DFT results

At the r2SCAN level, Sn-site Ga (Ga<sub>Sn</sub>) (site 2 of 2) in TaPd<sub>12</sub>Sn<sub>3</sub> (P4/mmm) (substituted fraction x = 1/6) shows a lattice parameter along the a axis of 3.967 Å, a length of lattice vector c of 15.91 Å, an avg. dopant–NN distance (12 neighbors) of 2.801 Å and a ΔV/V (per-atom volumes) of -1.046 %.
According to r2SCAN, YScN<sub>2</sub> (C2) has a lattice parameter along the a axis of 5.773 Å, a b of 9.991 Å and a length of lattice vector c of 5.768 Å.
At the r2SCAN level, Sc<sub>4</sub>RhNi<sub>2</sub>Zn (R-3m) shows a lattice parameter along the a axis of 4.536 Å and a length of lattice vector c of 22.32 Å.
At the PBEsol level, RbBr<sub>2</sub>Cl (Cm) (remark: doubtful) shows a lattice parameter along the a axis of 10.20 Å and a length of lattice vector c of 6.215 Å.